Calculated properties

[ωB97M-V//ωB97X-D3(BJ)] gas-phase negative ion formation via e⁻ + IrH(CO) → Ir(CO)⁻ + H (remark: not checked against measurements; unsure, as CCSD(T) disagrees): 0 K thermochemical threshold energy = 1.74 eV